crystal & symmetry & case & method & remark & result \\
\hline
TiMn2Al & Fm-3m & - & DFT-r2SCAN & doubtful & net magnetic moment 1.0 μB/atom \\
Bi2O2Se & I4/mmm & Ru_Bi center, x_Ru = 3.85% & DFT-PBEsol & - & calculated gap between filled and empty levels 0.187 eV \\
Ag2Ga2SSe3 & C2 & - & BEEF-vdW & - & onset of strong absorption (10 per μm) 2.169 eV; reflectance at 589 nm 29.30 %; refractive index at 589 nm 3.305; extinction coefficient at 589 nm 0.408; refractive index at 193 nm 2.086; extinction coefficient at 193 nm 2.027 \\
double perovskite Y2CoMnO6 & - & (010) facet, 5.6 Å thick layer & DFT-HSE06 & - & calculated band gap 2.3 eV \\
Ga4Al5InP4Sb6 & Cm & - & DFT-r2SCAN & - & formation energy -0.3 eV/atom \\
Al2NP & Pmn2_1 & - & DFT (LDA) & - & calculated gap between filled and empty levels 0.188 eV; calculated widest gap near the Fermi level 0.211 eV \\
TiNi2Al & P63/mmc & - & DFT-r2SCAN & - & lattice constant a 3.988 Å; lattice constant c 7.583 Å \\
ZrCoGa & P-62m & (10-10) facet, 19.8 Å thick layer & optPBE-vdW & - & density of states within about 0.2 eV of the Fermi level 0.780 states/eV per atom \\
Ti5Ru4Ga & P4/mmm & (110) facet, 8.7 Å thick layer & DFT-HSE06 & - & calculated band gap 0.0 eV \\
V2WCr3 & Cmmm & - & MACE-MPA-0 (machine-learned potential) & - & shear modulus (Hill average) 110.3 GPa; Young's modulus (Hill average) 293.9 GPa; Poisson's ratio (Hill average) 0.332; longitudinal speed of sound in a polycrystal 6.848 km/s; transverse speed of sound in a polycrystal 3.434 km/s; elastic Debye temperature 486.8 K \\
Hf6Te7Se5 & Pm & - & r2SCAN+D3(BJ) & - & density 7.542 g/cm³; mean distance to the nearest neighbour 2.746 Å; lattice constant a 6.692 Å; lattice constant b 3.872 Å; lattice constant c 20.16 Å; β of the conventional cell 96.01 ° \\
Al2MoO6 & P4_2/mnm & (100) facet, 9.0 Å thick layer & DFT-HSE06 & - & mean distance to the nearest neighbour 1.812 Å; distance between the film's outermost nuclei 8.712 Å; shortest distance between two atoms 1.733 Å \\
A15 Nb3Au & - & Ir_Nb center, 1 out of 24 & SevenNet-l3i5 (machine-learned potential) & - & substitution energy -0.6 eV \\
Ga7P6As & Cm & Sb_P center (site 1 of 6), 1 out of 12 & PET-OMat-S+D3(BJ) (machine-learned potential) & - & substitution energy 1.0 eV \\
LiYbPb & - & thin film exposing the (11-20) face, roughly 10 angstroms thick & BEEF-vdW & doubtful & density of states within about 0.2 eV of the Fermi level 0.513 states/eV per atom \\
ilmenite-type CaSnO3 & - & Sc_Sn center, 1 out of 8 & DFT-r2SCAN & - & substitution energy -2.2 eV \\